DFT results

Within PBEsol, a free-standing 2.38 nm thick (0001) film of Co in P63/mmc (12 atomic layers) is found to have an optimized spacing between layers 1 and 2, counted from the top surface of 1.925 Å, an optimized spacing between layers 2 and 3, counted from the top surface of 2.014 Å and an optimized spacing between layers 3 and 4, counted from the top surface of 1.969 Å. A free-standing 1.1 nm thick (110) film of Ni in Fm-3m (9 atomic layers) was studied in PBEsol, where its optimized spacing between layers 1 and 2, counted from the top surface equals 1.102 Å, its optimized spacing between layers 2 and 3, counted from the top surface equals 1.259 Å and its optimized spacing between layers 3 and 4, counted from the top surface equals 1.222 Å. Within r2SCAN, a freestanding 0.71-nm-thick (111)-oriented thin film of gold (Au) in #225 (3 atomic layers thick, top surface covered by an ordered oxygen overlayer at 6.8 atoms nm⁻²) (remark: partly reconstructed from the ideal cut; the adsorbed layer is unstable against desorbing as molecules) is found to have an optimized spacing between layers 1 and 2, counted from the top surface of 2.665 Å and an optimized spacing between layers 2 and 3, counted from the top surface of 2.430 Å.